Simulation summary

* wurtzite GaN, N-on-Ga antisite (N_Ga), charge +3, spin 1/2, about Cs symmetry, nucleus: Ga with 4 N at 1.94 to 1.96 Å, 3.49 Å from the atom with the most spin: HSE06 (remark: the isotropic part lacks core polarization) smallest-magnitude principal value of the ⁶⁹Ga hyperfine tensor -7.52 MHz, middle principal value of A(⁶⁹Ga) by magnitude -8.83 MHz, ⁶⁹Ga A-tensor eigenvalue of largest magnitude -9.17 MHz